DFT results

O_i near the SiO₂/4H-SiC(112̄0) interface, d = 0.8 Å from interface 1 into a-SiO₂, bonding: 2 Si (q = +1), 2 Si (q = -2) / TASK (remark: one site in one model; one charge is only metastable; the defect moves or rebonds away from this site; a charge may be bound only by the small cell; the same calculation in HSE06 missed its lab check) / defect level (+1/0) above E_V of 4H-SiC -0.09 eV